diamond cubic silicon (Fd-3m, cubic), oxygen-oxygen pair (O_i–O_i), lowest-energy structure taken separately for each charge by hybrid DFT (HSE06) → relaxation volume (charge 0) 20.0 Å³, slope of the formation energy with tensile biaxial strain in the (001) plane (charge 0) -154 meV/%, slope of the formation energy with tensile strain under uniaxial stress along [110] (charge 0, minimum over orientations) -150 meV/%, slope of the formation energy with tensile strain under uniaxial stress along [110] (charge 0, maximum over orientations) 7 meV/%